Fe₂Co, (001)-oriented slab, parent-cubic {110} orientation, thickness of about 12 Å, with replacement of the outermost iron by ruthenium | PBE | computed energy band gap 0.00 eV